DFT results

the aqueous cleavage of the Si-O bond of SiF3-OH by water (helped by H3PO4), 3 further explicit waters, etchant at 1 mol/L, associative path
functional: ωB97M-V/SMD//B3LYP-D4
remark: this method missed its lab check
electronic energy of the fourth transition state (Si–O bond breaking) with respect to the isolated reactants: -34.7 kJ mol⁻¹
electronic energy of the product complex relative to the isolated reactants: -43.2 kJ mol⁻¹

Si–N bond-breaking reaction of Si(NH₂)₃-NHSiH₃ (a cluster representing silicon nitride) with HF and H₃PO₄ in water, 3 more waters included explicitly, 1 mol dm⁻³ etchant with its components already associated, proceeds associatively
functional: ωB97M-V/SMD//B3LYP-D4
remark: this method missed its lab check
relative electronic energy of the H-transfer transition state TS4 (separated reactants as zero): -202.9 kJ mol⁻¹
TS5 electronic energy for the Si–N scission step referenced to the reactants at infinite separation: -170.0 kJ mol⁻¹

the aqueous cleavage of the Zr-O bond of Zr(OH)3-OZr(OH)3 (a cluster model of ZrO2) by two HF, 3 further explicit waters, etchant at 1 mol/L, its parts already together, a path on which the metal first binds the new group
functional: ωB97M-V/SMD//B3LYP-D4
remark: this method missed its lab check; includes the metal's uptake of water; the metal may hold too few waters; forms with a further bridge, which can be much lower, were left out
ΔE_TS4 for 2-fold H transfer vs. separated reactants: -206.2 kJ mol⁻¹
electronic energy of the fourth intermediate relative to the separated reactants (with the bond whole and a new group other than water on the metal): -223.6 kJ/mol
TS5 electronic energy for the Zr–O scission step referenced to the reactants at infinite separation: -213.7 kJ mol⁻¹

breaking of the Hf-O bond in a cluster model of HfO₂, Hf(OH)₃-OHf(OH)₃, by aqueous H₂O₂ along a pathway that preserves the latter's O-O bond, 3 additional explicit water molecules, 1 M etchant, pathway in which the metal first binds the incoming group
functional: ωB97M-V/SMD//B3LYP-D4
remark: this method missed its lab check; includes the metal's uptake of water; the metal may hold too few waters; forms with a further bridge, which can be much lower, were left out
electronic energy of the fourth transition state (Hf–O bond breaking) with respect to the isolated reactants: -137.7 kJ mol⁻¹
electronic energy of the product complex relative to the isolated reactants: -145.1 kJ mol⁻¹